Q: What does GGA-PBE give for BCoFe(110) [Fmmm, orthorhombic] (3.6 Å thick film)?
A: The work function is 4.2 eV.